Rb2Cu3AlS4 [Ibam] | r2SCAN+rVV10 | cell volume per atom: 20.2 Å^3/atom
BeGeN2 [Pmc21] | a search for surface states (r2SCAN) | calculated portion of the bandgap spanned by surface states: 0.04 eV | calculated extent of occupied surface states into the band gap: 0.00 eV | calculated intrusion of empty surface bands into the bulk gap: 0.04 eV